| Crystal | Space group | System | Method | Remark | Result |
|---|---|---|---|---|---|
| RhAl intermetallic | Pm3̄m | interstitial Al, Al-Rh dumbbell on Rh's site, oriented about ⟨1-10⟩ | PBEsol + dilute-defect thermodynamics with r2SCAN vibrations | not checked against measurements | log10 of the equilibrium defect concentration per lattice site at 400 °C in the stoichiometric crystal -53.9; lg cd at thermal equilibrium, 400 °C, +0.2 at.% Al off stoichiometry, cd per lattice site -47.9; lg cd at thermal equilibrium, 400 °C, +0.2 at.% Rh off stoichiometry, cd per lattice site -59.8 |
| lutetium silicide LuSi | Cmcm | Si on the Lu site | PBEsol + dilute-defect thermodynamics with r2SCAN vibrations | not checked against measurements | log10 of the equilibrium defect concentration per lattice site at 400 °C in the stoichiometric crystal -17.3; lg cd at thermal equilibrium, 400 °C, +0.2 at.% Lu off stoichiometry, cd per lattice site -45.0; lg cd at thermal equilibrium, 400 °C, +0.2 at.% Si off stoichiometry, cd per lattice site -2.7 |
| Mo3Si | Pm-3n | Si on Mo's site paired with interstitial Mo, lowest such form found | RPBE + dilute-defect thermodynamics with r2SCAN vibrations | not checked against measurements | log10 of the equilibrium defect concentration per lattice site at 400 °C in the stoichiometric crystal -39.6; lg cd at thermal equilibrium, 400 °C, +0.2 at.% Mo off stoichiometry, cd per lattice site -45.8; lg cd at thermal equilibrium, 400 °C, +0.2 at.% Si off stoichiometry, cd per lattice site -33.3 |
| Al5Mo | R-3c | Al vacancy, site of multiplicity 12 and symmetry 3. | PBEsol + dilute-defect thermodynamics with r2SCAN vibrations | the same calculation in r2SCAN missed its lab check on diffusion in compounds | log10 of the equilibrium defect concentration per lattice site at 400 °C in the stoichiometric crystal -8.1; lg cd at thermal equilibrium, 400 °C, +0.2 at.% Al off stoichiometry, cd per lattice site -8.8; lg cd at thermal equilibrium, 400 °C, +0.2 at.% Mo off stoichiometry, cd per lattice site -6.1 |